DFT results

formula, symmetry, case, observed, functional, remark, result
TaCo4Au, F-43m, -, -, PBEsol+SOC, doubtful, net spin moment 0.47 Bohr magnetons per atom
RbK2P, "P4/mmm, no. 123", P4/mmm order with 67% unlike pairs, -, SevenNet-l3i5 (machine-learned potential), -, bulk modulus 13 GPa
Rb2AgYF6, Fm-3m, -, -, HSE06, -, absorption edge at α = 10 μm⁻¹ 8.270 eV; reflectance (589 nm) 3.175 %; n(589 nm) 1.434; optical extinction coefficient at a wavelength of 589 nm 0.000; n(193 nm) 1.531; optical extinction coefficient at a wavelength of 193 nm 0.021
MgPb4SSe4, I4/m, at 6 GPa, -, BEEF-vdW, -, mean atomic volume 25.7 Å^3/atom
GeSiO4, Cmmm, -, -, PBEsol, without LO-TO splitting, highest Γ-point phonon frequency 871 cm⁻¹
CaTiN2, "I-42d, no. 122", -, -, LDA, -, directional harmonic mean hole mass ⟨1/mh*⟩⁻¹ 1.010 mₑ
ZrWN2, "P-6, no. 174", -, -, rev-vdW-DF2, -, mean atomic volume 11.7 Å^3/atom
In2Cu3SnSb3, "Cm, no. 8", "+3% uniaxial strain along [010], other dimensions held", -, PBEsol, -, uniaxial stress (tension positive) 2.534 GPa
chalcopyrite AgInS2, -, -, band gap = 1.87 eV (tetragonal chalcopyrite), HSE06, -, theoretical band gap 1.55 eV
Ba2IrO4, "I4/mmm, no. 139", on the lattice of Sr2IrO4, -, HSE06, -, bulk modulus 216 GPa
Li4CdN2, "C2/m, no. 12", +1.2% biaxial strain in the (0001) plane, -, PBE0-1/3, doubtful, optical extinction coefficient at a wavelength of 589 nm 0.000
AuBiTe, "C2/c, no. 15", -, -, LDA, doubtful: it relaxed to a cell whose proportions differ from the given one's by over 8%, formation energy from the elements -0.02 eV per atom
Nb4Ni, "Fmmm, no. 69", -, -, PBEsol+DMFT, -, theoretical band gap 0.00 eV
MnOBr, "Pmmn, no. 59", -, -, r2SCAN+rVV10, -, theoretical density 4.727 g/cm3; average nearest-neighbour interatomic distance 2.133 angstrom; unit-cell parameter a 3.407 angstrom; lattice constant b 3.767 angstrom; cell length c 8.257 angstrom; average Mn-site bond length (4 nearest neighbors) 2.028 angstrom
Mg2ZrGeO6, "R3, no. 146", -, -, TPSS, -, formation energy from the elements -2.66 eV per atom
Cu2CdO4, "I41/a, no. 88", +1.5% biaxial strain in the (001) plane, -, r2SCAN, -, strain energy 2.767 meV atom⁻¹; average in-plane stress (σxx + σyy)/2 (tensile > 0) 2.942 GPa
Hg3Be4S3Te4, R3m, -, -, HSE06, -, theoretical band gap 0.00 eV
Pb3Hg2S4Se, "I-4m2, no. 119", on the lattice of Cd3Hg2S4Se, -, v2-sregTM, doubtful, me* 0.52 mₑ
FeNi6Ge, "P4/mmm, no. 123", -0.8% uniaxial strain along [001], -, PBEsol, -, mean atomic volume 10.8 Å^3/atom
La2AuCdSi2, "P-6m2, no. 187", -, -, SevenNet-0 (machine-learned potential), -, formation energy from the elements -0.69 eV per atom
HgAlSbS, "R3m, no. 160", -, -, TASK, -, me* 0.13 mₑ
Fe5Co3NiPd, "Cm, no. 8", +0.75% uniaxial strain along [010], -, PBEsol, -, electronic DOS in a window of about ±0.2 eV centered on the Fermi energy 0.818 states/eV per atom; spin polarisation in the vicinity of the Fermi level -61.97 %; largest local spin magnetic moment μ_spin 2.771 μ_B; strain energy 0.339 meV atom⁻¹; uniaxial stress (tension positive) 1.476 GPa
Ru2PtPdNi4, "Pmm2, no. 25", -, -, LAK, -, electronic DOS in a window of about ±0.2 eV centered on the Fermi energy 1.547 states/eV per atom
Sb2InSe4Cl, "C2/m, no. 12", -, -, r2SCAN0, -, theoretical band gap 2.40 eV
ordered LiLuPdSi0.5Ge0.5, "R3m, no. 160", -, -, r2SCAN, -, bulk modulus 105 GPa
KInC2O6, R-3, -, -, WC, -, theoretical Eg (direct) 4.059 eV
Hf4C3S, "Cmmm, no. 65", -, -, MACE-MPA-0 (machine-learned potential), -, polycrystalline shear modulus in the Voigt-Reuss-Hill approximation 139.7 GPa; VRH-averaged elastic modulus E 346.7 GPa; ν (Hill average) 0.241; isotropic aggregate VP 5.862 km/s; aggregate shear-wave velocity VS 3.423 km/s; θD^el 473.3 K
BaTiAs2, "P63/mmc, no. 194", on the lattice of BaHfAs2, -, vdW-DF2, -, electronic DOS in a window of about ±0.2 eV centered on the Fermi energy 0.362 states/eV per atom
MnCoNi2, "Pmmm, no. 47", +1.5% biaxial strain in the (001) plane, -, MACE-MPA-0 (machine-learned potential), -, mean atomic volume 11.7 Å^3/atom
Pd5Ag2Cu2Sn3, "Imm2, no. 44", +1.2% uniaxial strain along [001], -, HSE06, -, electronic DOS in a window of about ±0.4 eV centered on the Fermi energy 0.294 states/eV per atom
In3GaN2As2, Pmm2, -, -, OFR2, -, formation energy from the elements -0.06 eV per atom
HfMoCN, "P3m1, no. 156", -, -, HSE06, -, theoretical band gap 0.00 eV